Calculated properties

## BiInAl₂Se₆ (space group C2/c)
r2SCAN results
Eg (r2SCAN, no SOC): 1.30 eV

## Ca₆O₅F (space group C2/m)
r2SCAN results
real part of the dielectric function at 633 nm: 0.42
ε2 at 633 nm: 0.29

## Mg₂NbPd₉ (space group P4/mmm)
r2SCAN results
V/N: 15 Å^3/atom

## ThNi (space group Pnma)
r2SCAN results
magnetic moment per atom: 0.1 μ_B/atom

## MgHf₃ (space group I4/mmm)
r2SCAN results
product of resistivity and electron mean free path along the least favourable axis: 30.4 ×10⁻¹⁶ Ω m²

## Mg₂MnVO₆ (space group P1)
r²SCAN+U shifted to the HSE06 gap results
RI (long-wavelength limit): 2.46
electronic contribution to the dielectric constant: 6.05
index of refraction n for 589 nm light: 3.05
static electronic birefringence: 0.287
birefringence at 589 nm: 0.825
direct-transition absorption onset at α = 1 × 10⁴ cm⁻¹: 1.96 eV

## Pd₅AuSi (space group P4/mmm)
r2SCAN results
imaginary part of the interband dielectric function at 3 eV: 12
imaginary part of the interband dielectric function at 5 eV: 5.5

## Ag₂Pd₂RhO₆ (space group C2/m)
r2SCAN results
magnetic moment per atom: 0.0 μ_B/atom

## Ni4CuAl3 (space group P4/mmm)
r2SCAN results
unscreened Drude plasma energy: 5.94 eV
minimum Drude plasma frequency over polarization directions: 5.53 eV
first (lowest) plasmon energy: 17.61 eV
plasmonic figure of merit −ε′/ε″ at 633 nm: 0.50
solar energy absorption of an opaque layer: 37 %
T_vis of a 10 nm film: 37 %

## Ba₂SrGe₂ (space group Immm)
r2SCAN results
Vzz at the Ba nucleus: -3.83 ×10²¹ V/m²
ηQ(Ba): 0.35
Ba quadrupolar coupling constant CQ (absolute value): 21.8 MHz
highest-frequency Ba NQR line: 11.1 MHz
Vzz at the Sr nucleus: 16.1 ×10²¹ V/m²
ηQ(Sr): 0.18

## ScRhIn₂ (space group Cmcm)
r2SCAN results
V/N: 20 Å^3/atom

## TiTa2Si6 (space group C222)
r2SCAN results
unscreened Drude plasma energy: 3.92 eV
minimum Drude plasma frequency over polarization directions: 3.60 eV
first (lowest) plasmon energy: 20.71 eV
solar energy absorption of an opaque layer: 50 %
T_vis of a 10 nm film: 19 %
spectral width of the hyperbolic regime: 0.00 eV